PdRhSc$_2$ (P4/mmm, No. 123); r²SCAN; ε′(633 nm): -3.3; imaginary part of the relative permittivity at 633 nm: 9.6